Calculated properties

## cadmium rhodium oxide CdRh2O4 [Fd-3m, no. 227]
r²SCANh results
E_f: -1.11 eV/atom

## neodymium antimonide NdSb2 [Cmce, no. 64]
r²SCAN+rVV10 results
bulk elastic modulus: 63 GPa

## barium lanthanum copper telluride BaLaCuTe3 [Pnma, no. 62]
r²SCAN results
volumetric mass density: 5.88 g cm⁻³
energy relative to competing phases: -17 meV per atom
energy of cohesion: 4.32 eV/atom

## NbO(AsO4) [Cc]
r²SCAN results
bulk elastic modulus: 57 GPa

## Mg4Te3Se [Pmn21]
r²SCAN results
calculated band gap Eg: 3.08 eV

## antifluorite Na2Te
r²SCAN results
bulk elastic modulus: 21 GPa

## cubic RuSe2
strained cells' stresses (r²SCAN) results
longitudinal modulus used as AMSET input: 287 GPa

## Zr-Pd-Zn compound Zr6PdZn [Pm-3, no. 200]
PBEsol with the coupling to phonons results
γ: 49.53 mJ/(mol K²)